When a neutral Li vacancy (next to 4 As and 4 Li) in Li3As in Fm-3m (64-atom cell, Li-rich) is calculated with DFT-PBE, the E_form is 0.6 eV.
When the neutral O vacancy (site 5 of 7) in B1 H8 Na1 O7 in #2 (34-atom supercell, referenced to the pure elements) is calculated with MACE-MPA-0+D3(BJ) (machine-learned potential), the E_form is 4.0 eV.